Computed values

Compound  Case  Theory  Mean distance to the nearest neighbour [Å]  Shortest distance from Si to its first shell of neighbours [Å]  Longest distance from Si to its first shell of neighbours [Å]
α-Pt$_{2}$Si  under uniaxial strain of +1.5% in the [001] direction, other dimensions fixed  PBE  2.504  2.504  2.504